| Crystal | Space group | Functional | Result |
|---|---|---|---|
| tetragonal CaZn₂AlSi | I4̄m2 | r2SCAN | absolute value of the nuclear quadrupole coupling constant of zinc 12.5 MHz; highest Zn NQR frequency 3.56 MHz; EFG V_zz (Al) -2.74 ×10²¹ V/m²; asymmetry parameter of the electric field gradient at Al 0.00; absolute value of the nuclear quadrupole coupling constant of aluminum 9.72 MHz; highest Al NQR frequency 2.92 MHz |
| orthorhombic Zr₄TiZn | Cmmm | r2SCAN | absolute value of the nuclear quadrupole coupling constant of zinc 4.12 MHz; highest Zn NQR frequency 1.23 MHz |
| tetragonal ZnNi₂O₄ | I4₁/amd | r2SCAN+U | absolute value of the nuclear quadrupole coupling constant of nickel 18.6 MHz; highest Ni NQR frequency 9.45 MHz; EFG V_zz (O) -4.79 ×10²¹ V/m²; asymmetry parameter of the electric field gradient at O 0.12; absolute value of the nuclear quadrupole coupling constant of oxygen 2.96 MHz; highest O NQR frequency 0.886 MHz |
| orthorhombic RbMg₂Cl₅ | Cmcm | r2SCAN+rVV10 | absolute value of the nuclear quadrupole coupling constant of magnesium 6.75 MHz; highest Mg NQR frequency 1.97 MHz |
| triclinic CsPuH₂Cl₈ | P1̄ | r2SCAN+rVV10 | absolute value of the nuclear quadrupole coupling constant of hydrogen 0.160 MHz; highest H NQR frequency 0.121 MHz |
| rhombohedral SrMgRhZn | R3m | r2SCAN | absolute value of the nuclear quadrupole coupling constant of magnesium 9.37 MHz; highest Mg NQR frequency 2.81 MHz; EFG V_zz (Rh) 2.02 ×10²¹ V/m²; asymmetry parameter of the electric field gradient at Rh 0.00; EFG V_zz (Zn) 7.02 ×10²¹ V/m²; asymmetry parameter of the electric field gradient at Zn 0.00 |
| rhombohedral SrCrF₆ | R3̄ | r2SCAN+U | absolute value of the nuclear quadrupole coupling constant of chromium 38.9 MHz; highest Cr NQR frequency 19.4 MHz; EFG V_zz (F) 9.74 ×10²¹ V/m²; asymmetry parameter of the electric field gradient at F 0.27 |
| BaMg2O3 | Immm | r2SCAN | absolute value of the nuclear quadrupole coupling constant of magnesium 1.16 MHz; highest Mg NQR frequency 0.338 MHz |
| hexagonal Co₂ZrGa | P6₃/mmc | r2SCAN | absolute value of the nuclear quadrupole coupling constant of zirconium 7.47 MHz; highest Zr NQR frequency 2.07 MHz; EFG V_zz (Ga) 9.69 ×10²¹ V/m²; asymmetry parameter of the electric field gradient at Ga 0.04; absolute value of the nuclear quadrupole coupling constant of gallium 40.1 MHz; highest Ga NQR frequency 20.0 MHz |
| monoclinic C₆H₁₄Cl₂CuN₆O₄ | P2₁/c | r2SCAN+rVV10 | absolute value of the nuclear quadrupole coupling constant of chlorine 21.5 MHz; highest Cl NQR frequency 10.9 MHz |
| tetragonal Sr₂Ag₃InGe₄ | P4̄m2 | r2SCAN | absolute value of the nuclear quadrupole coupling constant of indium 94.7 MHz; highest In NQR frequency 15.8 MHz |
| CsLu3Cu2Te6 | C2/m | r2SCAN+rVV10 | absolute value of the nuclear quadrupole coupling constant of copper 6.35 MHz; highest Cu NQR frequency 3.42 MHz |